First-principles data

Q: What does WC give for Sn₄Ir (space group Ccce, orthorhombic)?
A: The electronic density of states near the Fermi level (within about 0.4 eV) is 0.374 states/eV per atom.